First-principles data

Task: estimate the DFT-PBEsol result for LuH (R-3m).
Answer: cell volume per atom 15.4 Å³ per atom